Simulation summary

1. prereaction complex for gas-phase formation of AlHCl2 and CH4 from AlH(CH3)Cl and HCl by protonolysis, singlet: ωB97M-V//ωB97X-D3(BJ) (remark: not checked against measurements) enthalpy minus the summed enthalpies of the isolated reactants, all at 298 K -28.1 kJ/mol
2. the product complex of the gas-phase reaction MoO2(acac)2 + SiH(NH2)3 → MoH(O)2(acac) + Si(NH2)3(OC(CH3)(CHC(O)(CH3))), singlet; second reactant: a molecular model of a hydride on nitride; surface modeled: silicon nitride; acac: acetylacetonate: PBE0-D3(BJ)//ωB97X-D3(BJ) (remark: not checked against measurements) enthalpy minus the summed enthalpies of the isolated reactants, all at 298 K -38.8 kJ/mol
3. product complex of the gas-phase protolysis Rh(EtCp)(chd) + HI → Rh(chd)I + EtCpH, singlet; EtCpH: 1-ethylcyclopentadiene, chd: 1,3-cyclohexadiene: r2SCAN-D4//ωB97X-D3(BJ) (remark: not checked against measurements) enthalpy minus the summed enthalpies of the isolated reactants, all at 298 K -58.1 kJ/mol
4. Ta(C2H5)(CH3O)4···Zn(C2H5)(CH3O) product complex formed by gas-phase ligand exchange between Ta(CH3O)5 and Zn(C2H5)2, singlet: PW6B95-D3(BJ)//ωB97X-D3(BJ) (remark: not checked against measurements) enthalpy minus the summed enthalpies of the isolated reactants, all at 298 K -73.0 kJ/mol
5. reactant complex of the gas-phase ligand exchange Hf(N(CH3)2)3Cp + SiH2Cl2 → Hf(N(CH3)2)2CpCl + SiH2ClN(CH3)2, singlet: r2SCAN-D4//ωB97X-D3(BJ) (remark: not checked against measurements) enthalpy minus the summed enthalpies of the isolated reactants, all at 298 K -26.8 kJ/mol
6. prereaction complex for gas-phase formation of RuO(OH)2F2 and HF from RuO(OH)F3 and H2O by protonolysis, singlet: r2SCAN-D4//ωB97X-D3(BJ) (ωB97X-V for some structures) (remark: not checked against measurements) enthalpy minus the summed enthalpies of the isolated reactants, all at 298 K -43.6 kJ/mol
7. reactant complex of the gas-phase abstraction Cu(acac)2 + NH2 → Cu(CH3C(O)CHC(CH2)O)(acac) + NH3, triplet; acac: acetylacetonate: r2SCAN-D4//ωB97X-D3(BJ) (remark: not checked against measurements) enthalpy minus the summed enthalpies of the isolated reactants, all at 298 K -16.6 kJ/mol
8. the product complex of the gas-phase reaction Hf(MeCp)2(CH3)2 + Si(OH)(CH3)(OSiH3)2 → Hf(OSi(CH3)(OSiH3)2)(MeCp)(CH3)2 + MeCpH, singlet; second reactant: a molecular model of a silanol beside a methyl; surface modeled: a low-k organosilicate; MeCpH: 1-methylcyclopentadiene: r2SCAN-D4//ωB97X-D3(BJ) (remark: not checked against measurements) enthalpy minus the summed enthalpies of the isolated reactants, all at 298 K -46.6 kJ/mol